Simulation summary

Ag3AsSe4 (Pmn21) by DFT (r2SCAN) → r2SCAN electron-phonon coupling constant λ at a doping of 0.1 holes per atom 0.60, r2SCAN ω_ln for hole doping of 0.1 per atom 7.0 meV, superconducting critical temperature T_c at a hole doping of 0.1 per atom (anisotropic theory, r2SCAN) 1.8 K, r2SCAN-calculated critical temperature for superconductivity at a hole doping level of 0.1 per atom 1.6 K
FeTi2O2(PO4)2 (P21/c) by Boltzmann equation in r²SCAN+U (remark: without scattering by spins) → κ_lat anisotropy ratio (max/min) at room temperature from BTE calculations using r2SCAN with a Hubbard U correction 1.52, smallest principal value of the lattice thermal conductivity tensor at room temperature from the Boltzmann transport equation with r²SCAN+U 2.89 W/m·K, κ_l,avg (300 K, phonon BTE, r2SCAN+U) 3.70 W/m·K, κ_l,avg at room temperature and grain size d = 20 nm from r²SCAN+U 2.31 W/m·K
Ti5In4Al(103) (P4/mmm) by DFT (r2SCAN) → surface formation energy 1.4 J/m2
YMg2Cr3S8(01-15) (R-3m) by DFT (r2SCAN) (remark: may be polar) → surface formation energy 0.8 J/m2
Ge3Te4 (R-3m) by DFT (r2SCAN) → bulk resistivity at room temperature 70 μΩ cm
In3AsS6 (P-1) by r²SCAN+rVV10 → mean atomic volume 23 A^3/atom
Cd4ZnSe5 (R3m) by DFT (r2SCAN) → mean atomic volume 28 A^3/atom
Nb4NiGe(332) (I422), spin-paired calculation by DFT (r2SCAN) → surface formation energy 2.4 J/m2
orthorhombic InS (Pnnm) by Boltzmann equation in r²SCAN+rVV10 → relative coherence contribution to the lattice thermal conductivity at room temperature (BTE, r2SCAN) 1.71 %, κ_lat anisotropy (most conductive over least conductive direction) at room temperature in r2SCAN with a dispersion correction 2.35, lowest directional κ_L at room temperature (r2SCAN+vdW) 3.38 W/m·K, r2SCAN+vdW average phonon linewidth-to-frequency ratio at room temperature 1.9 %, average lattice thermal conductivity at room temperature from the Boltzmann transport equation with r2SCAN 5.66 W/m·K
La4O4Se2S (Amm2), temperature: 300, mass of: Se, mass: 32.1 by Boltzmann equation in r²SCAN, with Se's mass set to 32.1 → share of κ_lat due to interband phonon tunnelling at room temperature (r2SCAN, Boltzmann equation, mass substitution on one element) 4.96 %, four-phonon contribution to the total scattering rate of heat-carrying phonons at room temperature with one element's mass modified (BTE, r2SCAN) 6.0 %, κ-weighted median phonon MFP at room temperature with mass substitution on one element (Boltzmann transport, r2SCAN meta-GGA) 25.3 nm, BTE-calculated LTC along the a axis at room temperature using r2SCAN with one element assigned a different mass 4.79 W/m·K, r2SCAN lattice thermal conductivity κ_lat in the b direction at room temperature from the Boltzmann transport equation with one element's mass altered 6.40 W/m·K, lattice thermal conductivity along the c axis at room temperature (BTE, r2SCAN, one element's mass modified) 2.69 W/m·K
V3N2 (Pmn21) by DFT-PBEsol → total magnetic moment per atom 0.0 Bohr magnetons per atom
monoclinic Cu2SiS3 by HSE06, without spin-orbit coupling → computed absorber energy bandgap (E_g) in the photodiode 2.52 eV